HISS gives a (11-20)-oriented surface of rhombohedral MgY2GeO6 (R-3) (8.1 Å thick film) a CBM depth below vacuum of 2.08 eV.